Mg3AgIn12 (space group P4/mmm, no. 123) | PBEsol | bulk modulus 48 GPa
Cu4Pd2AuSn (space group Amm2, no. 38) | LDA | density of states within about 0.4 eV of the Fermi level 0.339 states/eV per atom
Cd2SSe (space group R3m, no. 160) | r²SCAN | lattice constant a 4.248 Å | lattice constant c 20.84 Å | density 5.137 g/cm³ | mean distance to the nearest neighbour 2.575 Å | mean distance from Cd to its 4 nearest neighbours 2.604 Å
Cu2CdGeSSe3 (space group P1, no. 1), sodium substitutional on cadmium, substituted fraction x = 1/5 | r²SCAN | substitution energy -0.53 eV
Rb8Na4Bi3As (space group Imm2, no. 44) | r²SCAN | volume 41.7 Å³ per atom
Cu2CrS4, gold substitutional on copper in a sheet, substituted fraction x = 1/8 | r²SCAN-L | ionization potential 5.38 eV
Sc5AuAl4 (space group P4/mmm), (110) surface, 4.8 Å film | r²SCAN | density of states within about 0.2 eV of the Fermi level 0.846 states/eV per atom
IrCu3 (space group P63/mmc, no. 194), neutral carbon in an interstitial position, 24-atom cell, Cu-rich growth conditions | PBEsol | formation energy 0.66 eV
BaTiN2 (space group P4/nmm, no. 129), neutral hydrogen in an interstitial position, 32-atom cell, μi = μi(pure element) | r²SCAN+D3(BJ) | formation energy 0.76 eV
Fe2AgS3 (001) surface (space group P21/c, no. 14), thickness t = 10.6 Å | r²SCAN (remark: doubtful: it includes the strain energy of another functional's geometry) | surface energy 0.27 J/m²
Cr2CuAgSbS6 (space group C2) | PBEsol | bulk modulus 59 GPa
Cd6S4SeTe (space group P1, no. 1), indium substitutional on cadmium (next to 2 S, 1 Se and 1 Te), substituted fraction x = 1/12 | r²SCAN | lattice constant a 4.300 Å | lattice constant b 7.407 Å | lattice constant c 11.30 Å | mean distance from the doped site to its 4 nearest neighbours 2.672 Å | change in volume per atom 1.332 %
SrGeN2 (001) surface (space group P21/c, no. 14), thickness t = 13.1 Å | HSE06 | mean distance to the nearest neighbour 1.985 Å | distance between the film's outermost nuclei 12.12 Å | shortest distance between two atoms 1.777 Å
Zr5Sn3Si (space group P63/mcm, no. 193), arsenic substitutional on tin, substituted fraction x = 1/12 | HSE06 (remark: doubtful: it includes the strain energy of another functional's geometry) | substitution energy -0.89 eV
Ga2Si2O7 (space group P21/c), (010) surface, 14.1 Å film | SevenNet-l3i5 (machine-learned potential) | surface energy 1.07 J/m²
PtZnIn, (110) film, about 11 Å thick, with Sn for the outermost In | MS0 | density of states within about 0.2 eV of the Fermi level 0.402 states/eV per atom
Mg2SnSiAs4 (space group I-4, no. 82), gallium substitutional on magnesium (site 2 of 2), substituted fraction x = 1/10 | mBEEF (remark: doubtful: it includes the strain energy of another functional's geometry) | substitution energy 1.86 eV
Nb12Pd3In (space group Pmmm, no. 47) | mBEEF | density of states within about 0.4 eV of the Fermi level 1.049 states/eV per atom
Zr2PbO2 (space group I4/mmm, no. 139) | MACE-MPA-0 (machine-learned potential) | bulk modulus 100 GPa
BaNi3Ga2 (space group P-1, no. 2), strontium substitutional on barium, substituted fraction x = 1/4 | r²SCAN | substitution energy -0.02 eV
KAg2PSe4 (100) surface (space group I-42m, no. 121), thickness t = 13.7 Å | LDA | ionization potential 4.83 eV
Rb2CuCl2Br2 (space group Cmce, no. 64) | LDA | largest spin moment on one atom 0.446 μB
Al3GaP2Sb2 (space group Pm) | PBEsol | shear modulus (Hill average) 34.06 GPa | Young's modulus (Hill average) 87.00 GPa | highest zone-centre vibration of the computed cell 413.3 cm⁻¹ | energy of mixing from Ga2PSb and Al2PSb in the Pmn21 structure 17.12 meV/atom | Poisson's ratio (Hill average) 0.277 | Vickers hardness (empirical estimate) 5.143 GPa
Sr7CaNi4 (space group P1, no. 1) | HSE06 | density of states within about 0.4 eV of the Fermi level 0.667 states/eV per atom
CdZn5Te6 (space group R3, no. 146), neutral vacancy on the tellurium sublattice (site 1 of 4), 24-atom cell, μi = μi(pure element) | PET-MAD-S 1.6 (machine-learned potential) | formation energy 3.04 eV
Ta5W4Pd (space group P4/mmm) | SG4 (remark: doubtful: it includes the strain energy of another functional's geometry) | formation energy -0.10 eV per atom
HPbOI, phosphorus substitutional on oxygen in a sheet, 16.7% P doping | HSE06 | calculated gap between filled and empty levels 0.793 eV | largest spin moment on one atom 0.093 μB
TiTaPtAl3 (space group Amm2, no. 38) | r²SCAN+SOC | formation energy -0.59 eV per atom
GaB3N3P (11-20) surface (space group P3m1, no. 156), thickness t = 7.2 Å | r²SCAN+rVV10 | electron affinity 3.86 eV
Ca4Ga2Al (0001) surface (space group R-3m, no. 166), thickness t = 16.7 Å | MS0 | density of states within about 0.2 eV of the Fermi level 0.525 states/eV per atom
Ga2Sn2Bi (100) surface (space group I4/mmm, no. 139), thickness t = 7.7 Å | r²SCAN | work function 4.10 eV
NbW2Ge2Si4 (space group I4mm, no. 107) | optB86b-vdW (remark: doubtful: it includes the strain energy of another functional's geometry) | formation energy -0.26 eV per atom